Calculated properties

La2Pd12Sb7 (P-3) by DFT (r2SCAN) -> states at the Fermi level per eV per atom of its element (La 5d) 0.53, states at the Fermi level per eV per atom of its element (La 4f) 0.073, states at the Fermi level per eV per atom of its element (Pd 4d) 0.21, states at the Fermi level per eV per atom of its element (Sb 5s) 0.029, states at the Fermi level per eV per atom of its element (Sb 5p) 0.36
Au4Sn3 (I-43d) by DFT (r2SCAN) -> states at the Fermi level per eV per atom of its element (Au 5d) 0.088, states at the Fermi level per eV per atom of its element (Sn 5s) 0.12, states at the Fermi level per eV per atom of its element (Sn 5p) 0.41
AgSrZn11 (C2/m) by DFT (r2SCAN) -> states at the Fermi level per eV per atom of its element (Sr 4d) 0.99, states at the Fermi level per eV per atom of its element (Ag 4d) 0.052, states at the Fermi level per eV per atom of its element (Zn 3d) 0.007
Ru4Si3 (Pnma) by DFT (r2SCAN) -> states at the Fermi level per eV per atom of its element (Ru 4d) 0.54, states at the Fermi level per eV per atom of its element (Si 3p) 0.096
Al4CoSc5 (P4/mmm) by DFT (r2SCAN) -> states at the Fermi level per eV per atom of its element (Sc 3d) 0.51, states at the Fermi level per eV per atom of its element (Co 3d) 0.13, states at the Fermi level per eV per atom of its element (Al 3p) 0.14
Hf4MoZn3 (P4/mmm) by DFT (r2SCAN) -> states at the Fermi level per eV per atom of its element (Hf 5d) 0.61, states at the Fermi level per eV per atom of its element (Mo 4d) 0.69, states at the Fermi level per eV per atom of its element (Zn 3d) 0.012
CGe2V2Y2 (I4/mmm) by DFT (r2SCAN) -> states at the Fermi level per eV per atom of its element (Y 4d) 0.98, states at the Fermi level per eV per atom of its element (V 3d) 0.65, states at the Fermi level per eV per atom of its element (Ge 4s) 0.008, states at the Fermi level per eV per atom of its element (Ge 4p) 0.14, states at the Fermi level per eV per atom of its element (C 2p) 0.086
Ca2Pd4GaAs3 (P-4m2) by DFT (r2SCAN) -> states at the Fermi level per eV per atom of its element (Ca 3d) 0.34, states at the Fermi level per eV per atom of its element (Pd 4d) 0.41, states at the Fermi level per eV per atom of its element (Ga 4s) 0.12, states at the Fermi level per eV per atom of its element (Ga 4p) 0.41, states at the Fermi level per eV per atom of its element (As 4s) 0.053, states at the Fermi level per eV per atom of its element (As 4p) 0.58
CaNi2Al5 (Immm) by DFT (r2SCAN) -> states at the Fermi level per eV per atom of its element (Ca 3d) 0.26, states at the Fermi level per eV per atom of its element (Ni 3d) 0.32, states at the Fermi level per eV per atom of its element (Al 3p) 0.27
CuTa2V3 (P6_3/mmc) by DFT (r2SCAN) -> states at the Fermi level per eV per atom of its element (Ta 5d) 0.62, states at the Fermi level per eV per atom of its element (V 3d) 1.02, states at the Fermi level per eV per atom of its element (Cu 3d) 0.21
DyPPt (P-6m2) by DFT (r2SCAN) -> states at the Fermi level per eV per atom of its element (Dy 5d) 0.54, states at the Fermi level per eV per atom of its element (Pt 5d) 0.17, states at the Fermi level per eV per atom of its element (P 3p) 0.19
BN3Ti6 (P2_1/m) by DFT (r2SCAN) -> states at the Fermi level per eV per atom of its element (Ti 3d) 0.72, states at the Fermi level per eV per atom of its element (B 2p) 0.21, states at the Fermi level per eV per atom of its element (N 2p) 0.075
ClHSc (R-3m) by r2SCAN+rVV10 -> states at the Fermi level per eV per atom of its element (Sc 3d) 0.55, states at the Fermi level per eV per atom of its element (H 1s) 0.001, states at the Fermi level per eV per atom of its element (Cl 3p) 0.010
Au4Ba5In (P4/mmm) by DFT (r2SCAN) -> states at the Fermi level per eV per atom of its element (Ba 5d) 0.91, states at the Fermi level per eV per atom of its element (Au 5d) 0.051, states at the Fermi level per eV per atom of its element (In 5s) 0.050, states at the Fermi level per eV per atom of its element (In 5p) 1.02
B6FeSc2 (Pbam) by DFT (r2SCAN) -> states at the Fermi level per eV per atom of its element (Sc 3d) 0.30, states at the Fermi level per eV per atom of its element (Fe 3d) 0.54, states at the Fermi level per eV per atom of its element (B 2p) 0.056
In3IrPtY3 (P-6) by DFT (r2SCAN) -> states at the Fermi level per eV per atom of its element (Y 4d) 0.59, states at the Fermi level per eV per atom of its element (Ir 5d) 0.33, states at the Fermi level per eV per atom of its element (Pt 5d) 0.19, states at the Fermi level per eV per atom of its element (In 5s) 0.040, states at the Fermi level per eV per atom of its element (In 5p) 0.51
CrTa2O6 (P42/mnm) by r2SCAN+U -> states at the Fermi level per eV per atom of its element (Cr 3d) 0.56, states at the Fermi level per eV per atom of its element (Ta 5d) 0.52, states at the Fermi level per eV per atom of its element (O 2p) 0.037
MgMnSn (Pnma) by DFT (r2SCAN) -> states at the Fermi level per eV per atom of its element (Mn 3d) 0.071, states at the Fermi level per eV per atom of its element (Sn 5s) 0.002, states at the Fermi level per eV per atom of its element (Sn 5p) 0.075
Ag5AtF4 (C2/m) by DFT (r2SCAN) -> states at the Fermi level per eV per atom of its element (Ag 4d) 0.008, states at the Fermi level per eV per atom of its element (At 6p) 0.11, states at the Fermi level per eV per atom of its element (F 2p) 0.002
CaLaSn4 (Cmcm) by DFT (r2SCAN) -> states at the Fermi level per eV per atom of its element (Ca 3d) 0.40, states at the Fermi level per eV per atom of its element (La 5d) 0.39, states at the Fermi level per eV per atom of its element (La 4f) 0.18, states at the Fermi level per eV per atom of its element (Sn 5s) 0.071, states at the Fermi level per eV per atom of its element (Sn 5p) 0.41
GaNi2Ti2 (Immm) by DFT (r2SCAN) -> states at the Fermi level per eV per atom of its element (Ti 3d) 1.29, states at the Fermi level per eV per atom of its element (Ni 3d) 0.48, states at the Fermi level per eV per atom of its element (Ga 4s) 0.018, states at the Fermi level per eV per atom of its element (Ga 4p) 0.34
Cr2Se4Ti (Cm) by DFT (r2SCAN) -> states at the Fermi level per eV per atom of its element (Cr 3d) 0.31, states at the Fermi level per eV per atom of its element (Ti 3d) 0.66, states at the Fermi level per eV per atom of its element (Se 4p) 0.079
Cr2FePd8 (C2/m) by DFT (r2SCAN) -> states at the Fermi level per eV per atom of its element (Cr 3d) 1.20, states at the Fermi level per eV per atom of its element (Fe 3d) 0.61, states at the Fermi level per eV per atom of its element (Pd 4d) 0.56
InPd2Sr2 (Immm) by DFT (r2SCAN) -> states at the Fermi level per eV per atom of its element (Sr 4d) 0.35, states at the Fermi level per eV per atom of its element (Pd 4d) 0.20, states at the Fermi level per eV per atom of its element (In 5s) 0.037, states at the Fermi level per eV per atom of its element (In 5p) 0.84